Simulation summary

## MgSeO4 (Pnma), Dy on Mg's site
r2SCAN with HSE06 band edges results
unpaired electrons outside 4f shells (charge +1): 0.00
unpaired electrons outside 4f shells (charge 0): 1
unpaired electrons outside 4f shells (charge -1): 0.00